Computed values

crystal, case, functional, remark, "isotropic hyperfine coupling constant A_iso of the 177Hf nucleus with the most spin density, charge state +1 [MHz]"
V_O + 2H defect close to the orthorhombic HfO2(100)/amorphous SiO2 interface, "at a depth of 0.7 Å in orthorhombic HfO2, measured from interface 1", hybrid DFT (HSE06), one site in one model; this method missed its lab check, 220.2